Computed values

Calculations on Zn_As in alpha-As2Se3 (4e Wyckoff site, 3 Se neighbours, mean distance 2.42 Å) with DD-RSH-CAM (remark: this charge state isn't settled) yield a nearest-neighbour Zn–Se distance, charge state +3 of 2.50 Å, an off-center distance of the Zn dopant, charge state +3 of 2.35 Å, a nearest-neighbour Zn–Se distance, charge state +1 of 2.39 Å, an off-center distance of the Zn dopant, charge state +1 of 1.25 Å, a nearest-neighbour Zn–Se distance, charge state -1 of 2.44 Å and an off-center distance of the Zn dopant, charge state -1 of 0.55 Å.
With r2SCAN+rVV10, we obtain for Zn_i in 2H-WSe2 in P63/mmc a nearest-neighbour Zn–Se distance, charge state 0 of 2.58 Å.
Calculations on Zn_Ge in orthorhombic GeSe with r2SCAN+rVV10 yield a nearest-neighbour Zn–Se distance, charge state 0 of 2.35 Å, an off-center distance of the Zn dopant, charge state 0 of 0.85 Å, a nearest-neighbour Zn–Se distance, charge state -2 of 2.60 Å and an off-center distance of the Zn dopant, charge state -2 of 0.44 Å.